1. HI adsorbed on Mo(110) precovered with 2.9 (CH3)3CN per nm², 1.75 nm² cell: RPBE//rev-vdW-DF2 (remark: the same calculation in rev-vdW-DF2 missed its lab check on clean surfaces) adsorption energy (negative if bound) 0.45 eV
2. NiCp(NO) adsorbed on Ni/Si-terminated NiSi(111) precovered with 5.2 CH3 per nm², 1.16 nm² cell: rev-vdW-DF2 (remark: this method missed its lab check on clean surfaces; the layer rearranges into a higher form than its reference, and a lower one may exist; an adsorbed state may be short-lived) adsorption energy (negative if bound) -0.83 eV, change in adsorption energy from the clean surface (positive if weaker) 1.94 eV
3. adsorption of ClF3 on bare hexagonal La2O3(0001), coverage 0.83 per nm², intact: RPBE-D3//r2SCAN+rVV10 (remark: not checked against measurements; at best metastable, as a reacted form is lower in r2SCAN+rVV10) adsorption energy (negative if bound) -1.56 eV
4. MeOH adsorbed on bare monoclinic ZrO2(001), coverage 0.93 per nm², intact: HSE06-D3//r2SCAN+rVV10 (remark: the surface is metastable, as it has a lower form; at best metastable, as a reacted form is lower in r2SCAN+rVV10) adsorption energy (negative if bound) -1.61 eV
5. HfCp(NMe2)3 adsorbed on bare wurtzite ZnO(10-10), coverage 0.54 per nm², intact: rev-vdW-DF2//r2SCAN+rVV10 (remark: not checked against measurements; partly dissociated, with a bond stretched by over 18%) adsorption energy (negative if bound) -2.46 eV
6. MoI4/Mo3Si(110) (Si termination, N(CH3)2 precoverage 3.7 nm⁻²), 1.35 nm² cell: optB88-vdW//rev-vdW-DF2 (remark: the same calculation in rev-vdW-DF2 missed its lab check on clean surfaces; the layer rearranges into a higher form than its reference, and a lower one may exist; the search may have missed a lower arrangement of the layer) adsorption energy (negative if bound) -1.59 eV
7. XeF2 adsorbed on bare rutile-phase TiO2(110), coverage 0.87 per nm², intact: HSE06-D3//r2SCAN+rVV10 (remark: not checked against measurements; depends on the slab's thickness; at best metastable, as a reacted form is lower in r2SCAN+rVV10) adsorption energy (negative if bound) -0.95 eV
8. ZnEt2 adsorbed on bare Ag(111), coverage 0.87 per nm², intact: rev-vdW-DF2 (remark: the same calculation in r2SCAN+rVV10 missed its lab check) adsorption energy (negative if bound) -0.64 eV
9. TaCl5 on clean β-Si3N4(0001), coverage 0.67 per nm², intact: ωB97M-V//r2SCAN+rVV10 (remark: not checked against measurements; partly dissociated, with a bond stretched by over 18%; the surface is metastable, as it has a lower form) adsorption energy (negative if bound) -4.68 eV
10. CO adsorbed on Si-terminated IrSi(011) (b < a < c) precovered with 15.3 Si nm⁻², 1.57 nm² cell: r2SCAN+rVV10//rev-vdW-DF2 (remark: the same calculation in rev-vdW-DF2 missed its lab check on clean surfaces; the surface itself rearranges; the layer is metastable) adsorption energy (negative if bound) -1.32 eV, change in adsorption energy from the clean surface (positive if weaker) 0.30 eV
11. SiH2Cl2 adsorbed on InP(100)-(2×2), ending in P dimers with one H each, coverage 0.72 per nm², intact: r2SCAN+rVV10 (remark: not checked against measurements; at best metastable, as a reacted form is lower in r2SCAN+rVV10) adsorption energy (negative if bound) -0.50 eV
12. HCOOH on Cp-precovered Ir(211) (1.6 Cp/nm²), 1.82 nm² cell: RPBE//rev-vdW-DF2 (remark: the same calculation in rev-vdW-DF2 missed its lab check on clean surfaces) adsorption energy (negative if bound) -0.32 eV
13. Ru(CH2CHCH2)2(cod) adsorbed on Ru(0001) precovered with 7.5 NH per nm², 1.59 nm² cell, cod: 1,5-cyclooctadiene: rev-vdW-DF2 (remark: this method missed its lab check on clean surfaces; the layer has a lower arrangement that the search missed) adsorption energy (negative if bound) -0.81 eV
14. H2 adsorbed on bare GaAs(110), coverage 0.74 per nm², intact: ωB97M-V//r2SCAN+rVV10 (remark: the same calculation in r2SCAN+rVV10 missed its lab check) adsorption energy (negative if bound) -0.12 eV
15. trisilylamine adsorbed on Si(100)-(2×1), with one F on each dimer atom, coverage 0.85 per nm², intact: r2SCAN+rVV10 (remark: not checked against measurements; at best metastable, as a reacted form is lower in r2SCAN+rVV10) adsorption energy (negative if bound) -0.52 eV
16. SiMe3(NMe2) adsorbed on hydroxylated tetragonal SrTiO3(001), SrO-ended, with 3.3 OH that bridge two Sr and 3.3 lattice OH per nm², coverage 0.83 per nm², intact: rev-vdW-DF2//r2SCAN+rVV10 (remark: not checked against measurements; the real surface's reconstruction is left out; the surface is metastable, as it has a lower form; a bond of the surface opens) adsorption energy (negative if bound) -0.66 eV